Simulation summary

compound  space group  system  theory  lattice strain perpendicular to the (001) planes [%]
tetragonal lead titanium tin oxide (Pb2TiSnO6)  I4mm, No. 107  (001) plane strained biaxially by -1.5%  DFT-PBEsol  2.152